{"formula": "Ni₃MnFe₂O₈", "sg": "Imma, #74", "xc": "r2SCAN+U", "ΔEf [eV atom⁻¹]": -1.55}
{"formula": "Sc₂TiAl", "sg": "P6₃/mcm, #193", "xc": "r2SCAN", "ΔEf [eV atom⁻¹]": -0.25}
{"formula": "Pt₂ScInTe₅", "sg": "P3m1, #156", "xc": "r2SCAN+rVV10", "ΔEf [eV atom⁻¹]": -0.65}
{"formula": "Ti₂CO₂", "sg": "Cm, #8", "xc": "r2SCAN+rVV10", "ΔEf [eV atom⁻¹]": -2.26}
{"formula": "BaTiO", "sg": "P4/nmm, #129", "xc": "r2SCAN", "ΔEf [eV atom⁻¹]": -1.81}
{"formula": "Sr3Au2O4", "sg": "Pnnm", "xc": "r2SCAN", "ΔEf [eV atom⁻¹]": -2.03}
{"formula": "Al₅N₄", "sg": "P3m1, #156", "xc": "r2SCAN", "ΔEf [eV atom⁻¹]": -1.30}
{"formula": "GaZrO3", "sg": "P21/c", "case": "no spin", "xc": "r2SCAN", "ΔEf [eV atom⁻¹]": -2.93}
{"formula": "Zn₃In₂N₄", "sg": "R3̄m, #166", "xc": "r2SCAN", "ΔEf [eV atom⁻¹]": -0.02}
{"formula": "InRhTiO₅", "sg": "R3m, #160", "xc": "r2SCAN", "ΔEf [eV atom⁻¹]": -1.86}
{"formula": "Ti₂CrMn₂C₂", "sg": "I4/mmm, #139", "xc": "r2SCAN", "ΔEf [eV atom⁻¹]": -0.54}
{"formula": "AuPSe₄", "sg": "P1̄, #2", "xc": "rev-vdW-DF2", "ΔEf [eV atom⁻¹]": 0.00}
{"formula": "indium(I) iodide", "sg": "Cmcm, #63", "xc": "r2SCAN", "ΔEf [eV atom⁻¹]": -0.55, "observed": "formation enthalpy -116 kJ/mol (298 K)"}
{"formula": "AgBiRuO₄", "sg": "Pmna, #53", "xc": "r2SCAN+rVV10", "ΔEf [eV atom⁻¹]": -0.96}
{"formula": "Cu4AlP2", "sg": "Cm", "xc": "r2SCAN+rVV10", "ΔEf [eV atom⁻¹]": -0.22}
{"formula": "W₄MnSi₂", "sg": "C2/c, #15", "xc": "r2SCAN", "ΔEf [eV atom⁻¹]": -0.15}
{"formula": "MgMn₃GeSe₂", "sg": "P4/nmm, #129", "xc": "r2SCAN", "ΔEf [eV atom⁻¹]": -0.68}
{"formula": "LaGaWO₆", "sg": "P2₁/c, #14", "xc": "r2SCAN", "ΔEf [eV atom⁻¹]": -2.59}
{"formula": "bismuth iridate", "sg": "Fd3̄m, #227", "xc": "r2SCAN", "ΔEf [eV atom⁻¹]": -1.11}
{"formula": "copper niobium sulfide", "sg": "I4̄, #82", "xc": "r2SCAN", "ΔEf [eV atom⁻¹]": -0.63}
{"formula": "Nb₅Si₂", "sg": "P2₁/m, #11", "xc": "r2SCAN", "ΔEf [eV atom⁻¹]": -0.56}
{"formula": "Cd2Ta2O7", "sg": "Fd-3m", "xc": "r2SCAN", "ΔEf [eV atom⁻¹]": -2.51}
{"formula": "FeCN3H6S2", "sg": "P21/c", "xc": "r2SCAN+rVV10", "ΔEf [eV atom⁻¹]": -0.37}
{"formula": "LaTa₅N₄", "sg": "C2/m, #12", "xc": "r2SCAN", "ΔEf [eV atom⁻¹]": -1.10}